Computed values

At the DFT-HSE06 level, zincblende Si0.5Ge0.5 in F-43m (ε_[001] = +2.4%, uniaxial) shows a volume of 22 Å^3/atom.

At the rVV10 level, monoclinic ordered Zr0.5Ti0.5Br4 in P2 (keeping the HfZrBr8 lattice) shows a lowest zone-center optical phonon frequency (negative if imaginary) of 27.93 1/cm.

At the r²SCAN+D3(BJ) level, TiRhGa in P63/mmc shows a N(E) within ~0.2 eV of EF of 0.551 states/eV per atom.

At the DFT-HSE06 level, tetragonal GeTe4Zn2 in I-42m (ε_[100] = +0.75%, uniaxial) shows a theoretical band gap of 1.4 eV.